Calculated properties

1. OH-terminated m-HfO₂(-111) (terminal OH: 2.3 nm⁻², bridging OH: 2.3 nm⁻²), C atom (in C10H24N3W; bonded to 3 H and C; 2.3 Å above the adsorbate-free surface's top heavy atom; one of 3 alike) of the adsorbed product of the step O-H* + W(NtBu)2(NMe2)2 → O-W(NtBu)2(NMe2)* + HNMe2, adsorbed at an areal density of 0.76/nm²: PBEsol ΔSCF on r2SCAN+rVV10 geometries (remark: not checked against measurements; the product may have lower forms) core-level C 1s binding-energy shift (relative to C bonded to 3 H and C in gaseous W(NtBu)2(NMe2)2) -0.58 eV